Computed values

Cd2AsCl in P3m1 by PBEsol => mean atomic volume 28.7 A^3/atom
InAl5As6 in Pmm2 by r²SCAN => lattice parameter along the a axis 4.062 angstrom, lattice parameter b 12.20 angstrom, c-axis lattice parameter 5.739 angstrom, density ρ 4.082 g/cm3, ⟨d_NN⟩ 2.469 angstrom, average distance from In to its 4 nearest neighbors 2.613 angstrom
(0 1 0) Na2MnCl4 surface in Pbam, 5.9 Å slab by revPBE => largest local magnetic moment (spin contribution) 4.522 μB
(11-20) In3NPSb surface in P3m1, 6.1 Å slab by r²SCAN => electron affinity χ 4.52 eV
LiAgTa2Te6 in C2/m, neutral tellurium vacancy (V(Te)) (next to 2 Li, 3 Ta and 7 Te), relative to the pure elements, supercell of 30 atoms by PBE (remark: doubtful: it includes the strain energy of another functional's geometry) => formation energy 1.45 eV
ScZnInO4 in R3m, neutral O interstitial, under +3% of biaxial strain in the (0001) plane, 28-atom cell, from the pure elements by SevenNet-l3i5 (machine-learned potential) => formation energy 1.14 eV
ThCr4Al8 in I4/mmm, neutral thorium-on-aluminum antisite defect (Th(Al)) (12-fold site), calculated in a cell of 26 atoms by r²SCAN (remark: doubtful) => DOS within ~0.4 eV of E_F 0.591 states/eV per atom, spin polarisation in the vicinity of the Fermi level 0.25 %, net spin magnetization integrated over the cell 0.174 μB, largest local magnetic moment (spin contribution) 2.472 μB
InF3 (indium trifluoride) in R-3c, neutral fluorine vacancy (V(F)), calculated in a cell of 32 atoms by PBE => average outward relaxation of the first-neighbor shell around the defect 0.048 angstrom, maximum displacement of a host atom from its unrelaxed position 0.134 angstrom
(11-20) Ga2CS surface in R3m, 7.0 Å slab by PBE+D3(BJ) (remark: doubtful: it includes the strain energy of another functional's geometry) => surface energy per unit area 1.20 J m-2
SnGe2SiO8 in Pm by r2SCAN+rVV10 => average electron effective mass 0.28 m0
beta-H2CdO2, neutral cadmium vacancy (V(Cd)), relative to the pure elements, supercell of 30 atoms by PBE+D3(BJ) => formation energy 5.44 eV
B2 MgTl in Pm-3m by PBEsol => lattice parameter along the a axis 3.616 angstrom; vs lab value: a = 3.635 Å (CsCl type (B2))